| compound | space group | case | functional | remark | result |
|---|---|---|---|---|---|
| Cu₂ZnGeTe₄ | I4̄2m | La at infinite dilution | r2SCAN+rVV10 | it replaces Ge; with a chemical potential of -0.14 eV for the replaced atom | solution enthalpy referenced to the pure solute element -2.64 eV |
| BeSnAsP | I212121 | Be vacancy | r2SCAN with HSE06 band edges | - | unpaired-electron count n_unp at a net charge of +2 0.00; unpaired-electron count n_unp at a net charge of +1 1; unpaired-electron count n_unp at a net charge of 0 0.00; unpaired-electron count n_unp at a net charge of -2 0.00 |
| BaSrPt | C2/m | - | r2SCAN+rVV10 | - | E_form -0.64 eV per atom |
| InBF₄(001) surface | Pnma | outermost layer F, subsurface F and In, from the bulk band edges | HSE | - | IP 7.50 eV |
| ordered Sr₀.₂₅Ca₀.₇₅Te | Cmmm | substitutional Nd on the Ca site, 2b site (0.5, 0, 0) | r2SCAN+rVV10 with HSE06 band edges | 4f levels left out | (0/1+) donor level above the valence band 2.19 eV; (0/1+) donor level below the conduction band 0.13 eV |
| YBiO₄ | C2/c | neutral O vacancy, 8f (0.18, 0.28, 0.67), under oxygen-rich growth conditions | r²SCAN | - | E_form 1.04 eV |
| Ca₂ZrTiSi₂O₁₀ | P1̄ | substitutional La on the Ca site, growth conditions most conducive to defect formation | r2SCAN with HSE06 band edges | further charges may be stable | defect formation energy at the valence band maximum (q = +1) -3.69 eV; defect formation energy at the valence band maximum (q = 0) 0.14 eV |
| sillimanite (Al₂SiO₅) | - | substitutional P on the Si site | r2SCAN with HSE06 band edges | - | (0/1+) donor level above the valence band 5.36 eV; (0/1+) donor level below the conduction band 1.71 eV |
| PrFeGe3 | I4mm | (110) surface, ending in 2 Ge over PrFeGe | r²SCAN | - | work function Φ 4.41 eV |
| orthorhombic YF₃ | - | migration of the Cu interstitial, charge state +1 | RPA+ on HSE06's orbitals | this method missed its lab check | migration energy along the [0 1 0] direction 0.74 eV |
| orthorhombic CsCaI₃(001) surface | Pnma | outermost layer 2 I, subsurface I, from the bulk band edges | r2SCAN+rVV10 | - | IP 6.88 eV |
| Sr₁.₈₃₃Ba₀.₁₆₇Ti₆O₁₃ | C2/m | statistically disordered mixed crystal | HSE | - | theoretical band gap 1.39 eV |
| Ti₄MoC₄(110) surface | I4/m | outermost layer a half-occupied layer of Mo, subsurface TiC | r²SCAN | - | work function Φ 3.24 eV |
| Mg₃Ru₂(111) surface | P4₁32 | outermost layer 3 Mg, subsurface 3 Mg and 3 Ru | r²SCAN | - | work function Φ 3.93 eV |
| Sr₂MnO₄ | I4/mmm | neutral Mn vacancy, Mn-rich regime | r2SCAN+U | - | total magnetic moment change ΔM 1 μB |
| CsCdAsSe3 | P21/c | Ge on As's site | HSE | - | (0/1+) donor level above the valence band 0.98 eV; (0/1+) donor level below the conduction band 1.85 eV; (1-/0) acceptor level above the valence band 1.21 eV; (1-/0) acceptor level below the conduction band 1.62 eV |
| C6H2Cl4InN2S4 | Cmcm | (001) surface, ending in 0.5 Cl (out of S2Cl) over half a plane of InCl2, N, S2Cl0.5 (out of S2Cl), 2 C, C2H2, 2 C and S2Cl | r2SCAN+rVV10 | - | surface energy 0.28 J m⁻² |
| DyPt2Ge2 | P4/nmm | (112) surface, ending in PtGe over Dy2Pt2Ge2 | r²SCAN | - | work function Φ 4.27 eV |
| BiScS₂(011̄2) surface | R3̄m | outermost layer S, subsurface BiSc | r²SCAN | - | work function Φ 4.48 eV |
| MgZnPdF₆ | P3̄1c | neutral Mg vacancy, Mg-rich regime | r²SCAN | - | formation energy of the unrelaxed defect 11.67 eV; total magnetic moment change ΔM 2 μB |
| HoMnSi | Pnma | (001) surface, ending in Ho over Si | r²SCAN | - | work function Φ 2.94 eV |
| Mg₂CrIr₅B₂(001) surface | P4/mbm | outermost layer Mg₀.₅CrB₀.₅ (out of Mg₂CrB₂), subsurface 5 Ir | r²SCAN | - | work function Φ 4.08 eV |
| YbPdPb(112̄0) surface | P6̄2m | outermost layer 2 Pd (out of 3 Pd), subsurface Yb and, on the other side, outermost layer Pd (out of 3 Pd), subsurface 2 Pb | r²SCAN | - | surface energy γ̄ (mean of top and bottom surfaces) 0.99 J m⁻²; tensile surface stress averaged over both faces and all in-plane directions 0.6 N/m |
| TbErAg₂Se₄ | Cmm2 | Er vacancy, growth conditions most conducive to defect formation | r2SCAN with HSE06 band edges | further charges may be stable | formation energy with the Fermi level at midgap 0.16 eV |
| GaVO₄ | C2/m | O self-interstitial | HSE | - | (1+/2+) double donor level above the valence band 1.09 eV; (1+/2+) double donor level below the conduction band 2.62 eV; (0/1+) donor level above the valence band 1.68 eV; (0/1+) donor level below the conduction band 2.03 eV; (2-/0) transition level above the valence band 1.95 eV; (2-/0) transition level below the conduction band 1.77 eV |
| BaV₆O₁₁ | Cmcm | neutral O vacancy, 8f (0, 0.33, 0.08), under oxygen-rich growth conditions | r2SCAN+U | - | E_form 4.66 eV |
| InGaAlSb3 | Imm2 | Al vacancy, in the growth that favours it most | r2SCAN+rVV10 with HSE06 band edges | - | formation energy with the Fermi level at midgap 1.73 eV |
| β-Ga2O3 | C2/m | Zr on Ga's site next to Zr on Ga's site | PBE0 | - | complex binding energy for Zr_{Ga}[1+] + Zr_{Ga}[1+] ⇌ (Zr_{Ga}–Zr_{Ga})[2+] (energy cost of separating the pair) -0.26 eV |
| Ba₂CaWO₆(001) surface | I4/m | outermost layer a half-occupied layer of Ba, subsurface O | r²SCAN | - | average surface stress (f_xx + f_yy)/2 (positive in tension) -0.5 N/m |
| Sr₂ZnHfS₅(130) surface | Cmc2₁ | outermost layer S, subsurface S and S, from the bulk band edges | HSE | - | IP 6.19 eV |
| KTbS2 | R-3m | K vacancy, in the growth that favours it most | r2SCAN+rVV10 with HSE06 band edges | further charges may be stable | defect formation energy at the valence band maximum (q = +1) 1.17 eV; defect formation energy at the valence band maximum (q = 0) 1.47 eV; defect formation energy at the valence band maximum (q = -1) 1.83 eV |
| PdRhTe₄ | P2/m | - | r2SCAN+rVV10 | - | repeat distance per layer in the bulk 5.25 angstrom; shortest distance between atoms in adjacent layers 3.26 angstrom |